DFT results

Q: What does MS-PBEl give for the Hf-Pd-Ni-Al compound HfPdNiAl [F-43m] (cell parameters taken from HfPdAuAl)?
A: The calculated bandgap energy is 0.00 eV.

Task: estimate the revM06 result for the barium strontium tungsten selenide Ba2SrWSe6 [C2/m] (remark: doubtful).
Answer: calculated bandgap energy 1.95 eV